Simulation summary

| compound | space group | case | method | result |
|---|---|---|---|---|
| Ga4PAs3 | Amm2, #38 | -1.5% biaxial strain in the (001) plane | LDA | hole mass (harmonic mean over directions) 0.101 m_e |
| Ti2SSe3 | - | sheet | LDA | work function 5.60 eV |